Simulation summary

With DFT (r2SCAN), we obtain for La8MgCu2 in C2/m a La 5d projected DOS at the Fermi level (states/eV per La atom) of 0.98, a La 4f projected DOS at the Fermi level (states/eV per La atom) of 0.11 and a Cu 3d projected DOS at the Fermi level (states/eV per Cu atom) of 0.10. Calculations on RaCoIO6 in P312 with DFT (r2SCAN) yield an energy separation between the two highest valence bands of 0.04 eV. Calculations on Zr3Au2Zn4 in C2/m with DFT (r2SCAN) yield an electronic density of states N(EF) with SO coupling of 0.59 per eV per atom. Calculations on Mn2MoSe4 in P1 with DFT (r2SCAN) yield a D(EF) of 0.24 per eV per atom. With DFT (r2SCAN), we obtain for SrCaZr2O6 in Cmmm an energy separation between the two highest valence bands of 0.00 eV. With DFT (r2SCAN), we obtain for Ni14IrZn in Amm2 a Vzz(Zn) of -3.81 ×10²¹ V/m², a quadrupole asymmetry parameter for zinc of 0.07, an unsigned quadrupole coupling constant (QCC) of Zn of 11.2 MHz and a position of the highest-frequency peak in the zinc NQR spectrum of 3.37 MHz. Calculations on BaSi(AsO4)2 in C2/m with DFT (r2SCAN) yield a 44 component of the elastic stiffness tensor in Voigt notation of 48.2 GPa, a 55 component of the elastic stiffness tensor in Voigt notation of 49.6 GPa, a 66 component of the elastic stiffness tensor in Voigt notation of 56.3 GPa, a 15 component of the elastic stiffness tensor in Voigt notation of -22.0 GPa, a 25 component of the elastic stiffness tensor in Voigt notation of -13.0 GPa and a 35 component of the elastic stiffness tensor in Voigt notation of -17.0 GPa. Calculations on NiAs-type PtBi in P63/mmc with DFT (r2SCAN) yield an absorptive part of the interband relative permittivity at 3 eV of 11 and an absorptive part of the interband relative permittivity at 5 eV of 7.1.